[HSE] NiRu2Nb (P4/mmm), vanadium substituting for Nb, 1 in 8: density of electronic states g(E) within roughly 0.4 eV on either side of the Fermi level = 0.561 states/eV per atom
[GGA-PBEsol] Mg12AuIn3 (P4/mmm), neutral In vacancy (site 2 of 2), 32-atom cell: density of electronic states g(E) within roughly 0.4 eV on either side of the Fermi level = 0.421 states/eV per atom
[MS-B86bl] Sn2CuAu8 (Immm), point defect C_i (q = 0), 33-atom cell: density of electronic states g(E) within roughly 0.4 eV on either side of the Fermi level = 0.305 states/eV per atom
[r²SCAN] RhNb (Pmma), point defect Ag_Nb (site 1 of 2), 1 in 12: density of electronic states g(E) within roughly 0.4 eV on either side of the Fermi level = 0.816 states/eV per atom
[HSE] D022 Pd3Ta, point defect Re_Pd (site 2 of 2), 16.7% Re: density of electronic states g(E) within roughly 0.4 eV on either side of the Fermi level = 0.603 states/eV per atom
[optB86b-vdW] Fe (I4/mmm): density of electronic states g(E) within roughly 0.4 eV on either side of the Fermi level = 1.668 states/eV per atom, maximum local spin moment = 0.000 Bohr magnetons; vs experiment: Fe (γ, Fm-3m): ordered moment 0.7 μB (for Fe, neutron diffraction)
[r²SCAN] NbCaSr2O6 (P2_1/c), point defect V_O (q = 0) (site 2 of 3), 40-atom cell: density of electronic states g(E) within roughly 0.4 eV on either side of the Fermi level = 0.762 states/eV per atom
[r²SCAN] In4Rh2IrBa (C2/m): density of electronic states g(E) within roughly 0.4 eV on either side of the Fermi level = 0.529 states/eV per atom
[AM05] AgPt3Au4Al8 (P1): density of electronic states g(E) within roughly 0.4 eV on either side of the Fermi level = 0.209 states/eV per atom
[optB88-vdW] Pd4Zr2HfAs4 (P1): density of electronic states g(E) within roughly 0.4 eV on either side of the Fermi level = 0.245 states/eV per atom
[vdW-DF3-opt1] Ti4InN2S (P-6m2), Tl substituting for In, 1 in 4: density of electronic states g(E) within roughly 0.4 eV on either side of the Fermi level = 0.506 states/eV per atom
[GGA-PBEsol] Ga2Ti3N (P4_132), point defect C_N, 1 in 4: density of electronic states g(E) within roughly 0.4 eV on either side of the Fermi level = 0.730 states/eV per atom
[GGA-PBEsol] CoUPbBaO6 (F-43m) (remark: doubtful): density of electronic states g(E) within roughly 0.4 eV on either side of the Fermi level = 0.568 states/eV per atom, spin polarization near EF = -50.96 %
[HSE] AlV7 (R-3m): density of electronic states g(E) within roughly 0.4 eV on either side of the Fermi level = 0.853 states/eV per atom
[r²SCAN] Fe7Co5Ni2 (P4/mmm), Al substituting for Co (site 2 of 3), 20% Al: density of electronic states g(E) within roughly 0.4 eV on either side of the Fermi level = 0.735 states/eV per atom, spin polarization near EF = -61.16 %, total spin moment per cell = 29.14 Bohr magnetons, maximum local spin moment = 3.205 Bohr magnetons
[HSEsol] Cu7Pt4Rh (P-3m1), point defect Au_Cu (site 4 of 4), 14.3% Au: density of electronic states g(E) within roughly 0.4 eV on either side of the Fermi level = 0.398 states/eV per atom